DFT results

crystal & space group & measured & theory & result \\
\hline
orthorhombic FeLaO3 & - & density = 6.705 g/cm³ (orthorhombic perovskite, Pbnm, powder, XRD Rietveld refinement) & r2SCAN+U & crystal density 6.60 g cm⁻³; formation energy with respect to competing phases -80 meV atom⁻¹ \\
AsBiIn2S6 & Cm & - & r2SCAN+rVV10 & crystal density 5.08 g cm⁻³; formation energy with respect to competing phases 51 meV atom⁻¹; crystal binding energy relative to isolated atoms 3.41 eV/atom \\
pyrochlore Gd2Hf2O7 & - & - & r²SCAN & crystal density 8.90 g cm⁻³; formation energy with respect to competing phases -1 meV atom⁻¹; crystal binding energy relative to isolated atoms 7.49 eV/atom \\
Ag4LaMg2 & I4/mmm & - & r²SCAN & crystal density 7.05 g cm⁻³; formation energy with respect to competing phases -15 meV atom⁻¹; crystal binding energy relative to isolated atoms 2.96 eV/atom; N(EF) 0.55 per eV per atom \\
Al15As8Bi8Rh & C2 & - & r2SCANh & crystal density 5.42 g cm⁻³; formation energy with respect to competing phases 172 meV atom⁻¹ \\
Ag3Ga3Mg2 & Pmmm & - & r²SCAN & crystal density 6.95 g cm⁻³; formation energy with respect to competing phases 41 meV atom⁻¹; crystal binding energy relative to isolated atoms 2.65 eV/atom; N(EF) 0.29 per eV per atom \\
SeTeZn2 & I-42d & - & r2SCAN+rVV10 & crystal density 5.57 g cm⁻³; formation energy with respect to competing phases 14 meV atom⁻¹; crystal binding energy relative to isolated atoms 2.81 eV/atom \\
Au2PdTi & Pmmn & - & r²SCAN & crystal density 14.10 g cm⁻³; formation energy with respect to competing phases -4 meV atom⁻¹; crystal binding energy relative to isolated atoms 4.39 eV/atom; N(EF) 0.37 per eV per atom \\